Simulation summary

According to DFT-r2SCAN, the F-43m ZnTe host with antimony incorporated at 3.12% of the tellurium lattice positions (5.6×10²⁰ cm⁻³) (host at its undoped r2SCAN+rVV10 lattice constants, with regularly spaced neutral dopants) (remark: not checked against measurements) has a change from spin-orbit coupling in the Fermi level's depth in the band (undoped host with as many holes in rigid bands) of 0.132 eV.
At the DFT-r2SCAN level, InAlP2 (P-4m2) with Be on 12.5% of the In sites (1.4×10²¹ cm⁻³) (ordered alloy, periodic array of neutral dopants, at the undoped r2SCAN lattice) (remark: not checked against measurements) shows a change from spin-orbit coupling in the Fermi level's depth in the band (undoped host with as many holes in rigid bands) of 0.026 eV.